Formula	Symmetry	Theory	Result	experiment
cubic Ti$_4$Ru$_7$Sn$_4$	#215	r²SCAN	crystallographic density D$_x$ 9.47 g/cc; formation energy with respect to competing phases 40 meV atom⁻¹; cohesive energy 5.65 eV/atom; N(E$_F$) 0.34 per eV per atom	-
tetragonal Ti$_2$NbGa	#139	r²SCAN	crystallographic density D$_x$ 6.49 g/cc; cohesive energy 4.93 eV/atom; N(E$_F$) 0.842 per eV per atom	-
Tl3SbS4	I-43m	r²SCAN	crystallographic density D$_x$ 6.10 g/cc; formation energy with respect to competing phases 24 meV atom⁻¹; cohesive energy 2.95 eV/atom	Tl3SbS4 (P1): density = 6.45 g/cm³ (X-ray density, X-ray diffraction)
BaTiS3	P63mc	r²SCAN	crystallographic density D$_x$ 3.99 g/cc; formation energy with respect to competing phases 8 meV atom⁻¹; cohesive energy 5.06 eV/atom	-
LiBi3O6	R3	r2SCAN+D4	crystallographic density D$_x$ 8.68 g/cc; formation energy with respect to competing phases 48 meV atom⁻¹	-
orthorhombic Ca$_2$BeN$_2$	#72	r2SCAN+rVV10	crystallographic density D$_x$ 3.22 g/cc; formation energy with respect to competing phases 124 meV atom⁻¹; cohesive energy 4.65 eV/atom	-
cubic HfFeSb	#216	r²SCAN	crystallographic density D$_x$ 10.30 g/cc; formation energy with respect to competing phases 82 meV atom⁻¹; cohesive energy 4.86 eV/atom; N(E$_F$) 0.39 per eV per atom	-
orthorhombic NaBa$_2$NbO$_4$(O$_2$)	#38	r²SCAN	crystallographic density D$_x$ 5.24 g/cc; formation energy with respect to competing phases 83 meV atom⁻¹; cohesive energy 5.44 eV/atom	-